{"compound": "amorphous WO3 with 4.1 OH per nm² (a model of tungsten's native oxide)", "system": "reaction HfCp2Cl2 → Hf(C5H5)2Cl* + Cl* (HfCp2Cl2 = dichlorobis(cyclopentadienyl)hafnium), 1.46 nm² cell, gas at 10 Pa", "method": "transition-state theory on optB88-vdW//r²SCAN+rVV10", "remark": "r2SCAN+rVV10 missed its lab check on sticking probabilities; a lower path may exist; one patch of a glass that a learned potential made; with estimated vibrations", "log k (base 10, k in s⁻¹) for the surface reaction from the adsorbed state at 250 °C": 9.2}
{"compound": "amorphous Si3N4 bearing 4.3 fluorine atoms and 4.3 NH groups per square nanometer", "system": "reaction HfCp(NMe2)3 → Hf(C5H5)(NMe2)2* + NMe2* (opening one of the surface's Si-N bonds; HfCp(NMe2)3 = (cyclopentadienyl)tris(dimethylamido)hafnium), 1.16 nm² supercell, gas pressure 10 Pa", "method": "transition-state theory on ωB97M-V//r²SCAN+rVV10", "remark": "r2SCAN+rVV10 missed its lab check on sticking probabilities; a higher saddle may lie on the way; crowded by its periodic images; its edge-sharing tetrahedra may be unusually reactive; one patch of a glass that a learned potential made; the adsorbed molecule has a nearly broken bond; the saddle covers only part of the step; the slab has a lower form; with estimated vibrations", "log k (base 10, k in s⁻¹) for the surface reaction from the adsorbed state at 250 °C": 9.1}
{"compound": "methylated amorphous SiO2 (a model of SiOCH), with 2.8 Si-CH3 and 1.4 OH per nm²", "system": "reaction Ru(C6H6)(chd) → Ru(C6H6)* + chd (with further changes of bonds; Ru(C6H6)(chd) = (benzene)(1,3-cyclohexadiene)ruthenium), 1.45 nm² cell, gas at 10 Pa", "method": "transition-state theory on ωB97M-V//r²SCAN+rVV10", "remark": "r2SCAN+rVV10 missed its lab check on sticking probabilities; a lower path may exist; one patch of a glass that a learned potential made; other bonds change too; the slab may have a lower form; with estimated vibrations", "log k (base 10, k in s⁻¹) for the surface reaction from the adsorbed state at 250 °C": -10.0}
{"compound": "Mo (110), bare", "system": "reaction MoO2Cl2 → MoO2Cl2* (between the inhibitors) at a full inhibitor layer of butylamine (bound by BuNH2 → C4H10N* + ½ H2; 5.9 per nm²), less one molecule per cell,, 1.54 nm² supercell, gas pressure 10 Pa", "method": "transition-state theory on rev-vdW-DF2//r²SCAN+rVV10", "remark": "not checked against measurements; from a constrained structure, not a true saddle; the adsorbed precursor is ionized, so this holds only at about one per cell; the inhibitors move aside, over an unknown barrier; the top may be a constrained point on the way into the layer; with estimated vibrations", "log k (base 10, k in s⁻¹) for the surface reaction from the adsorbed state at 400 °C": 1.6}
{"compound": "hydroxylated monoclinic ZrO2(-111), with 4.5 bridging OH per nm²", "system": "reaction Hf(OtBu)4 → Hf(OtBu)3* + OtBu* (Hf(OtBu)4 = tetrakis(tert-butoxo)hafnium), 1.33 nm² cell, gas at 10 Pa", "method": "transition-state theory on ωB97M-V//r²SCAN+rVV10", "remark": "r2SCAN+rVV10 missed its lab check on sticking probabilities; a lower path may exist; crowded by its periodic images; includes a rearrangement of the surface; the saddle may be that of another motion; with estimated vibrations", "log k (base 10, k in s⁻¹) for the surface reaction from the adsorbed state at 250 °C": 3.5}
{"compound": "Ru (0001), bare", "system": "reaction [C4H7O]* + HfCp(NMe2)3 → NMe2* + [C4H7O]Hf(C5H5)(NMe2)2* (HfCp(NMe2)3 = (cyclopentadienyl)tris(dimethylamido)hafnium) at a full inhibitor layer of butanal (bound by butanal → C4H7O* + ½ H2; 3.8 per nm²), 1.57 nm² supercell, gas pressure 10 Pa", "method": "transition-state theory on optB88-vdW//r²SCAN+rVV10", "remark": "not checked against measurements; an unconfirmed saddle; with estimated vibrations", "log k (base 10, k in s⁻¹) for the surface reaction from the adsorbed state at 250 °C": -17.1}
{"compound": "a-TiO2 with chemisorbed Ru(CO)3(tmm·H) (OH: 4.1 nm⁻², bound through O, formed from Ru(tmm)(CO)3 + O-H*)", "system": "reaction Ru(CO)3(tmm·H)* + H2 → RuH(CO)3* + tmm·H2, 1.46 nm² supercell, gas pressure 10 Pa", "method": "transition-state theory on optB88-vdW//r²SCAN+rVV10", "remark": "not checked against measurements; one patch of a glass that a learned potential made; with estimated vibrations", "log k (base 10, k in s⁻¹) for the surface reaction from the adsorbed state at 250 °C": -0.5}
{"compound": "OH-terminated amorphous HfO2 (6.7 OH nm⁻²)", "system": "reaction Ta(NMe2)5 → Ta(NMe2)4* + NMe2* (with one of the surface's OH pulled off it and onto the Ta, so that the unit has no bond to the surface; Ta(NMe2)5 = pentakis(dimethylamido)tantalum), 1.19 nm² supercell, gas pressure 10 Pa", "method": "transition-state theory on rev-vdW-DF2//r²SCAN+rVV10", "remark": "this method missed its lab check on sticking probabilities; a lower, reacted state exists; one patch of a glass that a learned potential made; with estimated vibrations", "log k (base 10, k in s⁻¹) for the surface reaction from the adsorbed state at 250 °C": 1.2}
{"compound": "OH-terminated amorphous Al2O3 (7.2 OH nm⁻²)", "system": "reaction Mo(cht)(CO)3 → Mo(cht)(CO)2* + CO (Mo(cht)(CO)3 = tricarbonyl(cycloheptatriene)molybdenum) at a full inhibitor layer of acetic acid (bound by AcOH + OH* → C2H3O2* + H2O; 5.4 per nm²), 1.11 nm² supercell, gas pressure 10 Pa", "method": "transition-state theory on optB88-vdW//r²SCAN+rVV10", "remark": "not checked against measurements; a surface atom is drawn up, over an unknown barrier; from a constrained structure, not a true saddle; one patch of a glass that a learned potential made; the reference layer relaxed to a lower form; the slab has a lower form; with estimated vibrations", "log k (base 10, k in s⁻¹) for the surface reaction from the adsorbed state at 250 °C": -23.7}
{"compound": "amorphous Si2N2O with 1.7 NH2, 3.4 OH and 3.4 NH per nm²", "system": "reaction O-H* + Ge2H6 → O-GeH3* + GeH4, 1.18 nm² cell, gas at 10 Pa", "method": "transition-state theory on ωB97M-V//r²SCAN+rVV10", "remark": "r2SCAN+rVV10 missed its lab check on sticking probabilities; a lower path may exist; its edge-sharing tetrahedra may be unusually reactive; one patch of a glass that a learned potential made; the saddle may be that of another motion; the slab has a lower form; with estimated vibrations", "log k (base 10, k in s⁻¹) for the surface reaction from the adsorbed state at 250 °C": -5.2}
{"compound": "W (110), bare", "system": "reaction [CHO2]* + Hf(NMe2)4 → NMe2* + [CHO2]Hf(NMe2)3* (Hf(NMe2)4 = tetrakis(dimethylamido)hafnium) at a full inhibitor layer of HCOOH (bound by HCOOH → CHO2* + ½ H2; 7.4 per nm²), 1.48 nm² supercell, gas pressure 10 Pa", "method": "transition-state theory on rev-vdW-DF2//r²SCAN+rVV10", "remark": "not checked against measurements; from a constrained structure, not a true saddle; with estimated vibrations", "log k (base 10, k in s⁻¹) for the surface reaction from the adsorbed state at 250 °C": -37.7}
{"compound": "Cu2O(100) model of the Cu native oxide, with 5.6 bridging OH sites per nm²", "system": "reaction O-H* + Mo(C6H6)2 → O-Mo(C6H6)(C6H6·H)*, 1.43 nm² supercell, gas pressure 10 Pa", "method": "transition-state theory on optB88-vdW//r²SCAN+rVV10", "remark": "r2SCAN+rVV10 missed its lab check on sticking probabilities; a lower path may exist; with estimated vibrations", "log k (base 10, k in s⁻¹) for the surface reaction from the adsorbed state at 250 °C": -0.5}
{"compound": "clean TiN(100) surface", "system": "reaction Ru(chd)(CO)3 → Ru(chd)(CO)2* + CO* (Ru(chd)(CO)3 = tricarbonyl(1,3-cyclohexadiene)ruthenium) at a full inhibitor layer of butanal (bound by butanal → C4H7O* + ½ H2; 5.6 per nm²), less one molecule per cell,, 1.78 nm² supercell, gas pressure 10 Pa", "method": "transition-state theory on optB88-vdW//r²SCAN+rVV10", "remark": "not checked against measurements; its electronic state is in doubt; with estimated vibrations", "log k (base 10, k in s⁻¹) for the surface reaction from the adsorbed state at 250 °C": -6.1}